Relaxed structures from a DFT study of Ti on Al's site in Ga7AlAs8 (F-43m)

They can include metastable forms and reference structures, such as a clean host or a free molecule. Learned potentials proposed many of the starting structures, and made any amorphous part.

A periodic cell (Al3As32Ga28Ti, charge +1), relaxed in r2SCAN with forces of up to 0.18 eV/Å left:
64
Lattice="0 11.3396 0 -11.3396 0 0 0 0 11.3396" pbc="T T T"
Al -0.007 5.67 0.007
Al -5.664 11.328 0.007
As -7.088 1.414 1.405
As -1.41 1.414 1.411
As -9.923 4.247 1.407
As -4.247 4.254 1.401
As -7.083 7.09 1.405
As -1.419 7.095 1.417
As -9.921 9.924 1.411
As -4.24 9.918 1.419
Ga -8.505 0.005 2.824
Ga -2.827 0.001 2.827
Ga -11.332 2.831 2.826
Ga -5.643 2.815 2.802
Ga -8.52 5.69 2.804
Ga -2.817 5.655 2.816
Ga -11.336 8.509 2.826
Ga -5.681 8.521 2.817
As -9.933 1.402 4.247
As -4.25 1.411 4.249
As -7.108 4.226 4.206
As -1.402 4.254 4.246
As -9.925 7.085 4.248
As -7.085 9.933 4.246
As -1.419 9.917 4.239
As -4.264 7.072 4.263
Ga -2.804 2.816 5.642
Ga -8.521 8.529 5.643
Ga -5.668 0.001 5.669
Ga -8.526 2.811 5.669
Ti -5.699 5.635 5.696
Ga -11.333 5.669 5.67
Ga -2.817 8.519 5.68
Al -0.008 11.329 5.663
As -7.085 1.416 7.082
As -1.407 1.414 7.087
As -4.208 4.227 7.105
As -9.919 4.252 7.084
As -7.107 7.126 7.106
As -1.404 7.091 7.084
As -9.922 9.93 7.085
As -4.245 9.931 7.084
Ga -8.501 0.001 8.501
Ga -2.826 0.006 8.504
Ga -11.334 2.835 8.501
Ga -5.67 2.809 8.524
Ga -8.527 5.668 8.527
Ga -2.804 5.691 8.518
Ga -11.33 8.512 8.503
Ga -5.644 8.529 8.52
As -9.918 1.417 9.915
As -4.247 1.404 9.933
As -1.408 4.248 9.923
As -7.084 4.251 9.919
As -9.934 7.09 9.935
As -4.247 7.086 9.924
As -7.086 9.928 9.922
As -1.411 9.925 9.919
Ga -11.334 0.002 11.332
Ga -8.503 2.833 11.331
Ga -2.825 2.831 11.333
Ga -5.67 5.669 11.332
Ga -8.504 8.51 11.332
Ga -2.826 8.511 11.335

A periodic cell (Al3As32Ga28Ti, charge -1, atomic moments summing to 1.5 μB), relaxed in r2SCAN:
64
Lattice="0 11.3396 0 -11.3396 0 0 0 0 11.3396" pbc="T T T"
Ga -5.667 5.672 -0.001
As -7.086 1.404 1.396
As -1.414 1.417 1.415
As -9.932 4.248 1.397
As -4.248 4.252 1.417
As -7.085 7.09 1.42
As -1.402 7.088 1.4
As -9.917 9.92 1.416
As -4.247 9.934 1.401
Ga -8.5 0.003 2.833
Ga -11.335 2.837 2.834
Ga -5.686 2.822 2.822
Ga -8.514 5.649 2.823
Ga -2.823 5.69 2.823
Ga -11.338 8.503 2.831
Ga -5.643 8.513 2.825
Ga -2.833 11.338 2.832
As -9.935 1.402 4.25
As -4.249 1.415 4.249
As -7.12 4.215 4.207
As -1.417 4.251 4.248
As -9.919 7.089 4.248
As -4.215 7.119 4.214
As -7.087 9.918 4.246
As -1.402 9.934 4.245
Ga -8.51 2.826 5.642
Ga -2.825 8.513 5.642
Ga -2.823 2.822 5.686
Ti -5.677 5.656 5.675
Ga 0 5.672 5.666
Ga -8.512 8.513 5.687
Ga -5.666 11.335 5.666
Al 0.001 11.335 5.666
As -7.083 1.42 7.082
As -1.397 1.403 7.086
As -4.209 4.216 7.119
As -9.917 4.252 7.082
As -7.12 7.125 7.119
As -1.42 7.091 7.085
As -9.932 9.938 7.087
As -4.245 9.918 7.086
Ga -8.498 0.004 8.498
Ga -2.834 0.003 8.499
Ga -11.332 2.838 8.498
Ga -5.643 2.826 8.508
Ga -2.823 5.649 8.512
Ga -8.511 5.691 8.509
Ga -11.334 8.501 8.498
Ga -5.687 8.513 8.511
As -9.92 1.415 9.919
As -4.25 1.404 9.934
As -1.399 4.248 9.932
As -7.083 4.252 9.915
As -9.933 7.085 9.933
As -4.248 7.088 9.918
As -7.087 9.937 9.932
As -1.416 9.92 9.916
Ga -8.499 2.837 11.33
Ga -2.834 2.836 11.336
Al 0.001 5.668 11.338
Ga -8.499 8.501 11.335
Ga -2.832 8.504 11.336
Ga -11.338 11.336 11.337
Al -5.666 11.336 11.337

A periodic cell (Al3As32Ga28Ti, atomic moments summing to 0.8 μB), relaxed in r2SCAN:
64
Lattice="0 11.3396 0 -11.3396 0 0 0 0 11.3396" pbc="T T T"
Al -0.004 5.671 0.004
Al -5.663 11.328 0.006
As -7.085 1.406 1.401
As -1.411 1.418 1.411
As -9.922 4.251 1.408
As -4.249 4.253 1.412
As -7.081 7.091 1.411
As -1.417 7.092 1.415
As -9.92 9.921 1.41
As -4.24 9.924 1.41
Ga -8.504 0.003 2.826
Ga -2.827 0.001 2.827
Ga -11.334 2.835 2.831
Ga -5.667 2.818 2.814
Ga -8.509 5.675 2.818
Ga -2.831 5.676 2.831
Ga -11.334 8.505 2.829
Ga -5.659 8.517 2.823
As -9.94 1.396 4.246
As -4.247 1.413 4.247
As -7.124 4.204 4.214
As -1.413 4.252 4.248
As -7.085 9.93 4.244
As -1.41 9.925 4.238
As -9.919 7.087 4.251
As -4.247 7.109 4.25
Ga -5.667 0 5.667
Ga -8.525 2.807 5.656
Ga -2.812 2.816 5.667
Ti -5.695 5.636 5.692
Ga -11.335 5.668 5.668
Ga -8.518 8.531 5.663
Ga -2.821 8.518 5.658
Al -0.007 11.328 5.661
As -7.086 1.415 7.084
As -1.4 1.404 7.085
As -4.21 4.207 7.117
As -9.914 4.25 7.083
As -7.108 7.149 7.105
As -1.409 7.093 7.081
As -9.931 9.938 7.085
As -4.242 9.929 7.084
Ga -8.501 0.002 8.5
Ga -2.829 0.004 8.504
Ga -11.335 2.837 8.497
Ga -5.655 2.809 8.519
Ga -8.507 5.68 8.506
Ga -2.817 5.676 8.508
Ga -11.33 8.506 8.501
Ga -5.663 8.53 8.516
As -9.917 1.422 9.916
As -4.248 1.398 9.939
As -7.082 4.249 9.912
As -1.408 4.251 9.922
As -9.928 7.082 9.928
As -4.251 7.086 9.917
As -7.087 9.935 9.929
As -1.412 9.921 9.918
Ga -11.333 0.002 11.331
Ga -8.498 2.837 11.333
Ga -2.831 2.836 11.334
Ga -5.669 5.668 11.333
Ga -8.501 8.505 11.331
Ga -2.831 8.505 11.333

A periodic cell (Al7As64Ga56Ti, charge +1), relaxed in r2SCAN:
128
Lattice="-11.3396 0 11.3396 0 11.3396 11.3396 -11.3396 11.3396 0" pbc="T T T"
Ga 0.001 -0.001 -0.002
Ga -2.837 2.837 0.003
Ga -5.669 5.669 0.009
Ga -8.502 8.5 0.004
As -1.415 1.418 1.414
As -4.252 4.253 1.422
As -7.085 7.086 1.421
As -9.919 9.924 1.416
Ga -2.836 0.007 2.835
Ga -0.003 2.837 2.836
Ga -11.331 8.501 2.836
Ga -8.5 11.336 2.837
As -12.749 9.929 4.24
As -9.928 12.751 4.247
As -4.253 1.422 4.253
As -7.084 4.255 4.252
As -1.422 4.253 4.251
As -9.915 7.086 4.253
As -4.254 7.085 4.253
As -7.085 9.917 4.25
Ga -5.67 0.01 5.669
Ga -11.328 5.668 5.668
Al -5.669 5.67 5.668
Ga -0.009 5.669 5.669
Ga -14.149 8.529 5.685
Ga -8.502 8.504 5.674
Al -11.339 11.338 5.675
Ga -5.668 11.329 5.667
Ga -14.175 14.176 5.674
Ga -8.526 14.152 5.686
As -7.087 1.423 7.086
As -9.915 4.251 7.086
As -4.253 4.256 7.083
As -12.746 7.087 7.083
As -7.083 7.086 7.083
As -1.421 7.087 7.085
As -15.591 9.93 7.086
As -9.922 9.924 7.085
As -4.251 9.917 7.084
As -7.086 12.747 7.085
As -12.754 12.756 7.084
As -9.928 15.593 7.087
Ga -8.502 0.005 8.501
Ga -11.335 2.836 8.5
Ga -14.149 5.692 8.528
Ga -8.502 5.675 8.501
Ga -16.994 8.53 8.528
Ga -11.333 8.51 8.508
Ga -5.674 8.504 8.502
Ga -0.004 8.5 8.501
Ga -14.168 11.346 8.507
Ga -8.509 11.333 8.508
Ga -2.837 11.337 8.499
Ga -17.002 14.176 8.501
Ga -11.345 14.17 8.508
Ga -5.688 14.152 8.525
Ga -14.174 17.004 8.502
Ga -8.527 16.996 8.525
As -9.923 1.417 9.922
As -12.75 4.246 9.927
As -7.087 4.251 9.915
As -15.595 7.089 9.93
As -9.921 7.088 9.921
As -4.253 7.086 9.915
As -18.435 9.931 9.93
As -12.756 9.924 9.921
As -7.086 9.924 9.922
As -1.416 9.925 9.919
As -15.59 12.757 9.922
As -9.922 12.757 9.921
As -4.247 12.751 9.927
As -12.754 15.594 9.921
As -7.088 15.594 9.927
As -9.93 18.432 9.93
Ga -8.501 2.836 11.334
Al -11.338 5.679 11.336
Ga -5.668 5.667 11.327
Ga -14.169 8.509 11.343
Ga -8.508 8.51 11.333
Ga -2.836 8.501 11.33
Al -17 11.341 11.337
Ga -11.338 11.34 11.337
Al -5.675 11.339 11.338
Ga -14.167 14.17 11.331
Ga -8.508 14.17 11.344
Al -11.341 17.004 11.34
As -9.929 4.246 12.748
As -7.084 7.086 12.745
As -4.24 9.929 12.748
As -18.43 12.75 12.749
As -15.59 15.591 12.748
As -12.75 18.436 12.749
As -12.754 7.088 12.753
As -15.591 9.924 12.753
As -9.922 9.924 12.755
As -12.755 12.756 12.754
As -7.085 12.756 12.753
As -9.922 15.594 12.753
Ga -8.53 5.691 14.148
Ga -5.686 8.53 14.148
Ga -14.15 16.993 14.15
Ga -14.174 5.676 14.174
Ga -17.001 8.504 14.173
Ga -11.344 8.509 14.168
Ga -14.167 11.332 14.166
Ga -8.507 11.346 14.168
Ga -16.99 14.151 14.151
Ga -11.331 14.17 14.165
Ga -5.674 14.175 14.175
Ga -8.502 17.004 14.174
As -9.931 7.088 15.593
As -12.754 9.924 15.59
As -7.087 9.93 15.592
As -15.59 12.746 15.589
As -9.922 12.757 15.589
As -18.443 15.578 15.572
As -12.748 15.591 15.589
As -15.574 18.445 15.573
Ga -14.173 8.504 17.001
Ga -8.53 8.53 16.993
Al -11.338 11.341 16.999
Ga -14.152 14.151 16.988
Ga -8.501 14.176 17.001
Ti -17.008 17.01 17.007
As -9.931 9.931 18.434
As -12.75 12.751 18.429
As -15.574 15.578 18.442
As -18.44 18.444 18.439

A periodic cell (Al7As64Ga56Ti, charge -1, atomic moments summing to 1.5 μB), relaxed in r2SCAN:
128
Lattice="-11.3396 0 11.3396 0 11.3396 11.3396 -11.3396 11.3396 0" pbc="T T T"
Ga -0.001 -0.001 0.001
As -1.418 1.417 1.418
As -4.252 4.251 1.415
As -7.088 7.087 1.415
As -9.923 9.921 1.42
Ga -5.67 2.833 2.835
Ga -8.506 5.67 2.835
Ga -2.835 5.669 2.835
Ga -5.671 8.505 2.835
As -4.254 1.413 4.254
As -7.088 4.252 4.255
As -1.415 4.251 4.252
As -9.927 7.086 4.254
As -4.255 7.085 4.256
As -12.744 9.937 4.256
As -7.089 9.925 4.253
As -9.939 12.742 4.257
Al -5.67 5.668 5.671
Ga -8.506 8.504 5.671
Ga -2.835 8.504 5.672
Al -11.34 11.338 5.674
Ga -14.174 14.173 5.671
As -7.088 1.413 7.088
As -9.927 4.251 7.09
As -4.255 4.252 7.088
As -12.764 7.086 7.09
As -7.086 7.084 7.086
As -1.414 7.087 7.089
As -15.592 9.916 7.091
As -9.923 9.921 7.089
As -4.252 9.925 7.09
As -12.757 12.756 7.088
As -7.088 12.761 7.089
As -9.917 15.59 7.089
Ga -8.507 5.669 8.507
Ga -2.835 5.67 8.506
Ga -11.343 8.499 8.501
Ga -5.671 8.504 8.507
Ga -14.179 11.337 8.502
Ga -8.501 11.341 8.501
Ga -17.011 14.172 8.508
Ga -11.338 14.178 8.501
Ga -11.336 19.847 8.508
As -9.924 1.418 9.924
As -12.743 4.255 9.938
As -7.089 4.251 9.927
As -15.592 7.086 9.917
As -9.924 7.087 9.924
As -4.254 7.086 9.927
As -18.427 9.937 9.937
As -12.759 9.92 9.924
As -7.089 9.921 9.923
As -1.42 9.921 9.923
As -4.257 12.741 9.939
As -15.593 12.756 9.925
As -9.922 12.757 9.923
As -12.758 15.591 9.923
As -7.088 15.59 9.917
As -9.938 18.425 9.938
Al -11.34 5.672 11.341
Ga -14.181 8.498 11.339
Ga -8.501 8.499 11.343
Al -17.008 11.338 11.341
Ga -11.34 11.338 11.341
Al -5.674 11.338 11.341
Ga -19.848 14.171 11.346
Ga -14.179 14.178 11.344
Ga -8.501 14.179 11.338
Al -11.34 17.005 11.34
Ga -14.174 19.846 11.346
Ga -8.508 19.846 11.337
Ga -17.01 17.008 11.351
As -9.938 4.254 12.744
As -4.255 9.937 12.745
As -18.425 12.741 12.743
As -12.743 18.424 12.743
As -12.757 7.086 12.758
As -7.089 7.087 12.764
As -15.592 9.921 12.759
As -9.923 9.919 12.76
As -12.759 12.755 12.759
As -7.088 12.756 12.757
As -15.593 15.589 12.765
As -9.923 15.591 12.759
Ga -11.339 8.498 14.181
Ga -19.848 11.344 14.174
Ga -14.181 11.34 14.181
Ga -8.502 11.337 14.18
Ga -22.675 14.171 14.173
Ga -17.037 14.166 14.17
Ga -11.343 14.178 14.18
Ga -19.852 16.982 14.17
Ga -14.168 17.034 14.169
Ga -11.345 19.846 14.174
Ga -16.985 19.851 14.168
Ga -14.173 22.675 14.173
As -9.917 7.086 15.593
As -12.758 9.921 15.593
As -7.09 9.916 15.592
As -15.593 12.762 15.594
As -9.925 12.756 15.593
As -18.462 15.557 15.56
As -12.765 15.59 15.593
As -15.558 18.461 15.559
Ga -17.01 11.347 17.011
Al -11.34 11.338 17.008
Ga -19.851 14.166 16.985
Ga -14.17 14.167 17.037
Ga -8.507 14.172 17.011
Ga -22.671 17.008 17.01
Ti -17.011 17.008 17.011
Ga -11.351 17.008 17.011
Ga -19.853 19.851 17.036
Ga -14.168 19.851 16.986
Ga -17.01 22.668 17.011
As -9.937 9.936 18.427
As -12.742 12.741 18.425
As -15.56 15.558 18.461
As -18.463 18.461 18.463
Ga -14.173 11.345 19.848
Ga -11.346 14.171 19.848
Ga -19.848 22.675 19.848
Ga -16.984 14.167 19.851
Ga -19.853 17.034 19.853
Ga -14.169 16.982 19.852
Ga -17.036 19.851 19.853
Ga -14.173 14.171 22.675
Ga -17.01 17.008 22.671

A periodic cell (Al7As64Ga56Ti, atomic moments summing to 0.8 μB), relaxed in r2SCAN:
128
Lattice="-11.3396 0 11.3396 0 11.3396 11.3396 -11.3396 11.3396 0" pbc="T T T"
Ga -0.001 -0.001 0.001
Ga -2.835 2.833 0.003
Ga -5.67 5.669 0.002
Ga -8.507 8.505 0.003
As -1.419 1.414 1.42
As -4.253 4.25 1.42
As -7.087 7.088 1.419
As -9.922 9.924 1.421
Ga 0 2.834 2.835
Ga -8.504 5.668 2.836
Ga -2.836 5.672 2.836
Ga -11.34 8.504 2.835
Ga -5.668 8.506 2.836
As -4.254 1.414 4.254
As -7.086 4.253 4.255
As -1.42 4.25 4.253
As -9.921 7.088 4.253
As -4.255 7.087 4.255
As -12.753 9.925 4.254
As -7.089 9.924 4.252
As -9.928 12.755 4.256
Ga -8.503 2.833 5.669
Ga -11.337 5.669 5.672
Al -5.67 5.669 5.67
Ga -0.003 5.669 5.67
Ga -14.169 8.508 5.669
Ga -8.504 8.506 5.673
Ga -2.836 8.506 5.668
Al -11.34 11.338 5.672
Ga -5.671 11.341 5.671
Ga -14.176 14.172 5.673
Ga -8.51 14.172 5.668
As -7.087 1.413 7.088
As -9.92 4.25 7.09
As -4.255 4.253 7.086
As -12.757 7.085 7.089
As -7.085 7.087 7.085
As -1.419 7.089 7.088
As -15.595 9.917 7.09
As -9.923 9.925 7.087
As -4.253 9.925 7.089
As -12.756 12.754 7.085
As -7.085 12.761 7.087
As -9.925 15.592 7.09
Ga -11.341 2.834 8.507
Ga -14.158 5.664 8.527
Ga -8.504 5.673 8.504
Ga -2.836 5.668 8.504
Ga -17.018 8.517 8.525
Ga -11.338 8.506 8.502
Ga -5.672 8.506 8.505
Ga -14.176 11.34 8.503
Ga -8.503 11.339 8.502
Ga -2.837 11.344 8.506
Ga -17.008 14.173 8.504
Ga -11.343 14.172 8.505
Ga -5.665 14.164 8.521
Ga -8.527 17.013 8.529
Ga -11.339 19.843 8.507
As -9.923 1.414 9.921
As -12.745 4.251 9.938
As -7.089 4.25 9.921
As -15.592 7.09 9.928
As -9.923 7.09 9.921
As -4.254 7.088 9.922
As -18.429 9.934 9.939
As -12.758 9.923 9.921
As -7.088 9.925 9.922
As -1.418 9.924 9.92
As -4.254 12.749 9.935
As -15.593 12.755 9.922
As -9.922 12.754 9.922
As -12.759 15.59 9.921
As -7.09 15.589 9.928
As -9.939 18.427 9.941
Ga -8.507 2.833 11.338
Al -11.341 5.679 11.339
Ga -5.671 5.669 11.339
Ga -14.175 8.508 11.344
Ga -8.505 8.507 11.337
Ga -2.834 8.505 11.338
Al -17.004 11.341 11.342
Ga -11.34 11.339 11.34
Al -5.676 11.339 11.339
Ga -14.174 14.171 11.338
Ga -8.506 14.171 11.344
Al -11.341 16.999 11.341
As -9.938 4.25 12.742
As -4.251 9.932 12.744
As -18.429 12.748 12.745
As -12.743 18.428 12.741
As -12.757 7.089 12.759
As -7.09 7.088 12.754
As -15.593 9.925 12.759
As -9.922 9.923 12.759
As -12.758 12.754 12.759
As -7.087 12.754 12.757
As -15.592 15.59 12.753
As -9.922 15.59 12.76
Ga -8.525 5.663 14.154
Ga -11.343 8.506 14.178
Ga -5.665 8.517 14.156
Ga -19.844 11.344 14.176
Ga -14.178 11.34 14.179
Ga -8.503 11.339 14.178
Ga -17.016 14.162 14.159
Ga -11.338 14.172 14.177
Ga -5.672 14.172 14.176
Ga -14.154 17.013 14.152
Ga -14.177 22.675 14.176
As -15.564 18.443 15.548
As -9.925 7.086 15.593
As -12.758 9.925 15.594
As -7.087 9.917 15.593
As -15.597 12.76 15.594
As -9.923 12.755 15.594
As -18.452 15.578 15.551
As -12.755 15.593 15.593
Ga -8.513 8.509 17.015
Al -11.342 11.341 17.007
Ga -14.171 14.172 17.012
Ti -17.012 17.017 17.009
Ga -17.01 22.674 17.011
As -9.93 9.927 18.426
As -12.754 12.755 18.426
As -15.569 15.579 18.467
As -18.456 18.443 18.473
Ga -19.844 22.674 19.845

A periodic cell (Al3As32Ga28Ti, charge +1), relaxed in HSE06 with forces of up to 0.11 eV/Å left:
64
Lattice="0 11.3396 0 -11.3396 0 0 0 0 11.3396" pbc="T T T"
Al -0.004 5.67 0.002
Ga -2.825 8.51 -0.001
Al -5.668 11.332 0.001
Ga 0.001 11.338 -0.001
As -7.087 1.416 1.408
As -1.414 1.421 1.412
As -9.919 4.25 1.407
As -4.242 4.254 1.407
As -7.08 7.092 1.404
As -1.416 7.088 1.416
As -9.916 9.925 1.413
As -4.249 9.918 1.415
Ga -8.504 0.006 2.83
Ga -11.33 2.832 2.828
Ga -5.637 2.815 2.808
Ga -8.52 5.699 2.807
Ga -2.825 5.66 2.824
Ga -5.676 8.51 2.822
Ga 0 8.511 2.825
Ga -2.825 11.334 2.824
As -4.245 1.405 4.245
As -7.098 4.239 4.219
As -1.407 4.255 4.241
As -9.93 7.089 4.246
As -7.078 9.929 4.241
As -1.416 9.919 4.249
As -9.927 1.411 4.254
As -4.282 7.054 4.284
Ga -2.809 2.817 5.636
Ga -8.519 8.527 5.634
Ga -5.666 0 5.664
Ga -8.52 2.815 5.68
Ti -5.705 5.632 5.703
Ga -11.338 5.669 5.663
Ga -2.824 8.512 5.678
Al -0.002 11.331 5.668
As -7.079 1.413 7.082
As -1.41 1.417 7.085
As -4.22 4.241 7.096
As -9.925 4.255 7.079
As -7.097 7.117 7.096
As -1.405 7.091 7.08
As -9.918 9.924 7.087
As -4.244 9.931 7.078
Ga -8.503 0.005 8.502
Ga -2.83 0.006 8.503
Ga -11.33 2.831 8.501
Ga -5.679 2.817 8.52
Ga -8.52 5.656 8.518
Ga -2.808 5.7 8.52
Ga -11.332 8.506 8.505
Ga -5.636 8.528 8.518
As -9.922 1.413 9.923
As -4.255 1.409 9.925
As -1.408 4.249 9.917
As -7.08 4.257 9.924
As -9.925 7.081 9.924
As -4.249 7.089 9.929
As -7.088 9.925 9.917
As -1.413 9.924 9.917
Ga -8.502 2.833 11.33
Ga -2.83 2.832 11.328
Ga -5.664 5.669 11.338
Ga -8.506 8.507 11.33

A periodic cell (Al3As32Ga28Ti, net moment 1 μB), relaxed in HSE06:
64
Lattice="0 11.3396 0 -11.3396 0 0 0 0 11.3396" pbc="T T T"
Al -0.004 5.671 0.004
Al -5.663 11.328 0.006
As -7.085 1.406 1.401
As -1.411 1.418 1.411
As -9.922 4.251 1.408
As -4.249 4.253 1.412
As -7.081 7.091 1.411
As -1.417 7.092 1.415
As -9.92 9.921 1.41
As -4.24 9.924 1.41
Ga -8.504 0.003 2.826
Ga -2.827 0.001 2.827
Ga -11.334 2.835 2.831
Ga -5.667 2.818 2.814
Ga -8.509 5.675 2.818
Ga -2.831 5.676 2.831
Ga -11.334 8.505 2.829
Ga -5.659 8.517 2.823
As -9.94 1.396 4.246
As -4.247 1.413 4.247
As -7.124 4.204 4.214
As -1.413 4.252 4.248
As -7.085 9.93 4.244
As -1.41 9.925 4.238
As -9.919 7.087 4.251
As -4.247 7.109 4.25
Ga -5.667 0 5.667
Ga -8.525 2.807 5.656
Ga -2.812 2.816 5.667
Ti -5.695 5.636 5.692
Ga -11.335 5.668 5.668
Ga -8.518 8.531 5.663
Ga -2.821 8.518 5.658
Al -0.007 11.328 5.661
As -7.086 1.415 7.084
As -1.4 1.404 7.085
As -4.21 4.207 7.117
As -9.914 4.25 7.083
As -7.108 7.149 7.105
As -1.409 7.093 7.081
As -9.931 9.938 7.085
As -4.242 9.929 7.084
Ga -8.501 0.002 8.5
Ga -2.829 0.004 8.504
Ga -11.335 2.837 8.497
Ga -5.655 2.809 8.519
Ga -8.507 5.68 8.506
Ga -2.817 5.676 8.508
Ga -11.33 8.506 8.501
Ga -5.663 8.53 8.516
As -9.917 1.422 9.916
As -4.248 1.398 9.939
As -7.082 4.249 9.912
As -1.408 4.251 9.922
As -9.928 7.082 9.928
As -4.251 7.086 9.917
As -7.087 9.935 9.929
As -1.412 9.921 9.918
Ga -11.333 0.002 11.331
Ga -8.498 2.837 11.333
Ga -2.831 2.836 11.334
Ga -5.669 5.668 11.333
Ga -8.501 8.505 11.331
Ga -2.831 8.505 11.333

A periodic cell (Al3As32Ga28Ti, charge -1, net moment 2 μB), relaxed in HSE06:
64
Lattice="0 11.3396 0 -11.3396 0 0 0 0 11.3396" pbc="T T T"
Al -0.004 5.669 0.003
Al -5.667 11.331 0.003
As -7.088 1.401 1.394
As -1.417 1.419 1.415
As -9.934 4.249 1.394
As -4.247 4.251 1.423
As -7.084 7.086 1.42
As -1.4 7.097 1.401
As -9.919 9.921 1.414
As -4.24 9.934 1.401
Ga -2.837 0.006 2.837
Ga -11.337 2.838 2.834
Ga -5.695 2.824 2.82
Ga -8.512 5.642 2.82
Ga -2.823 5.701 2.821
Ga -11.329 8.499 2.837
Ga -5.638 8.513 2.82
Ga -8.497 11.336 2.834
As -9.944 1.391 4.245
As -7.13 4.206 4.205
As -1.423 4.252 4.246
As -4.207 7.132 4.207
As -7.081 9.914 4.249
As -1.401 9.934 4.24
As -4.253 1.427 4.252
As -9.91 7.08 4.253
Ga -8.518 2.818 5.632
Ga -2.821 8.514 5.639
Ga -5.668 0 5.667
Ga -2.821 2.824 5.693
Ga -11.338 5.666 5.667
Ti -5.676 5.66 5.674
Ga -8.512 8.514 5.692
Al -0.004 11.331 5.666
As -7.081 1.431 7.082
As -1.395 1.401 7.087
As -4.205 4.207 7.128
As -9.905 4.256 7.081
As -7.128 7.132 7.127
As -1.42 7.085 7.083
As -9.933 9.94 7.087
As -4.251 9.915 7.082
Ga -8.495 0.009 8.493
Ga -11.327 2.841 8.492
Ga -5.631 2.819 8.517
Ga -2.821 5.642 8.511
Ga -8.516 5.705 8.516
Ga -11.338 8.501 8.497
Ga -5.693 8.514 8.511
Ga -2.835 11.336 8.496
As -9.916 1.421 9.916
As -4.246 1.39 9.943
As -1.394 4.248 9.932
As -7.081 4.256 9.905
As -9.944 7.09 9.944
As -4.254 7.081 9.909
As -7.088 9.941 9.932
As -1.415 9.921 9.92
Ga -11.335 0.002 11.335
Ga -8.494 2.842 11.327
Ga -2.836 2.839 11.335
Ga -5.667 5.666 11.338
Ga -8.497 8.501 11.337
Ga -2.838 8.498 11.329

A periodic cell (Al3As32Ga28Ti, charge +1), relaxed in DD-RSH-CAM with forces of up to 0.11 eV/Å left:
64
Lattice="0 11.3396 0 -11.3396 0 0 0 0 11.3396" pbc="T T T"
Al -0.005 5.669 0.003
Al -5.668 11.331 0.002
As -7.084 1.414 1.406
As -1.414 1.421 1.412
As -9.92 4.253 1.404
As -4.242 4.255 1.408
As -7.079 7.092 1.404
As -1.414 7.087 1.414
As -9.916 9.924 1.413
As -4.25 9.921 1.412
Ga -8.504 0.006 2.831
Ga -11.33 2.833 2.828
Ga -5.636 2.816 2.808
Ga -8.519 5.7 2.808
Ga -2.825 5.662 2.825
Ga -11.338 8.51 2.825
Ga -5.675 8.509 2.823
Ga -2.826 11.335 2.824
As -4.247 1.406 4.246
As -7.094 4.242 4.223
As -1.407 4.256 4.241
As -9.929 7.088 4.247
As -7.078 9.929 4.241
As -9.931 1.407 4.257
As -4.286 7.05 4.288
As -1.414 9.921 4.25
Ga -2.81 2.817 5.635
Ga -8.518 8.527 5.633
Ga -5.666 0 5.664
Ga -8.521 2.815 5.68
Ti -5.706 5.631 5.703
Ga -11.338 5.669 5.664
Ga -2.824 8.511 5.676
Al -0.003 11.33 5.668
As -7.079 1.414 7.081
As -1.407 1.415 7.082
As -4.224 4.245 7.092
As -9.924 4.256 7.079
As -7.093 7.112 7.092
As -1.405 7.091 7.079
As -9.92 9.927 7.084
As -4.243 9.931 7.077
Ga -8.503 0.006 8.501
Ga -2.83 0.005 8.503
Ga -11.329 2.832 8.501
Ga -5.679 2.817 8.521
Ga -8.52 5.656 8.519
Ga -2.809 5.701 8.52
Ga -11.332 8.506 8.505
Ga -5.635 8.527 8.517
As -9.922 1.413 9.922
As -4.257 1.406 9.928
As -7.08 4.257 9.923
As -1.405 4.252 9.918
As -9.929 7.078 9.928
As -4.249 7.088 9.929
As -7.085 9.928 9.919
As -1.413 9.924 9.917
Ga -8.502 2.833 11.328
Ga -2.83 2.832 11.329
Ga -5.664 5.669 11.338
Ga -8.505 8.506 11.33
Ga -2.826 8.509 11.337
Ga -11.338 11.338 11.338

A periodic cell (Al3As32Ga28Ti, net moment 1 μB), relaxed in DD-RSH-CAM:
64
Lattice="0 11.3396 0 -11.3396 0 0 0 0 11.3396" pbc="T T T"
Al -0.002 5.665 0.001
Al -5.669 11.331 0.004
As -7.089 1.406 1.394
As -1.414 1.423 1.412
As -9.924 4.253 1.402
As -4.245 4.257 1.419
As -7.078 7.09 1.416
As -1.407 7.083 1.406
As -9.917 9.918 1.411
As -4.246 9.931 1.401
Ga -8.505 0.003 2.828
Ga -2.828 0 2.826
Ga -11.335 2.838 2.832
Ga -5.663 2.811 2.808
Ga -8.51 5.673 2.819
Ga -2.832 5.687 2.833
Ga -11.336 8.504 2.828
Ga -5.652 8.516 2.821
As -4.246 1.413 4.245
As -7.124 4.19 4.207
As -1.416 4.256 4.244
As -9.919 7.088 4.247
As -7.083 9.926 4.238
As -1.403 9.932 4.245
As -9.945 1.393 4.251
As -4.25 7.112 4.253
Ga -8.528 2.804 5.657
Ga -2.806 2.811 5.662
Ti -5.704 5.632 5.701
Ga -11.338 5.671 5.663
Ga -8.523 8.536 5.659
Ga -2.821 8.518 5.652
Ga -5.665 11.337 5.662
Al -0.006 11.33 5.669
As -7.079 1.417 7.08
As -1.394 1.406 7.088
As -4.204 4.192 7.119
As -9.914 4.256 7.076
As -1.416 7.09 7.078
As -7.115 7.164 7.112
As -9.932 9.939 7.088
As -4.24 9.928 7.081
Ga -8.5 0.01 8.501
Ga -2.828 0.002 8.504
Ga -11.326 2.84 8.499
Ga -5.656 2.808 8.526
Ga -8.509 5.681 8.506
Ga -2.82 5.674 8.51
Ga -11.334 8.499 8.5
Ga -5.659 8.535 8.52
As -9.922 1.417 9.923
As -4.251 1.394 9.942
As -7.077 4.258 9.912
As -1.404 4.252 9.923
As -9.932 7.078 9.932
As -4.25 7.088 9.918
As -7.087 9.938 9.931
As -1.411 9.918 9.918
Ga -8.499 2.841 11.325
Ga -2.835 2.839 11.335
Ga -5.663 5.67 11.338
Ga -8.5 8.499 11.334
Ga -2.829 8.503 11.335
Ga -11.338 11.338 11.338
